formula, space group, method, result
tetragonal CsRbCa2Bi2, "P4mm, #99", r2SCAN shifted to the HSE06 gap with spin–orbit coupling, ordinary index no at 589 nm (E ⊥ c) 3.43; index of refraction along c at a wavelength of 589 nm 3.36
monoclinic Ca5PbBr12, "C2/m, #12", r2SCAN+rVV10 shifted to the HSE06 gap, refractive index n for 589 nm light polarised normal to (001) 1.87; refractive index for 589 nm light polarised parallel to the b-axis 1.92; a-axis refractive index at 589 nm 1.92